Simulation summary

Formula	Symmetry	Case	Method	Computed direct gap E_g,dir [eV]	Hole eff. mass (directional harmonic avg.) [mₑ]	ΔE vs. the undeformed cell [meV/atom]	Mean in-plane stress (negative in compression) [GPa]
Cs2AuH5	#107	under biaxial strain of -3% in the (001) plane	DFT-HSE06	2.246	1.325	2.406	-0.556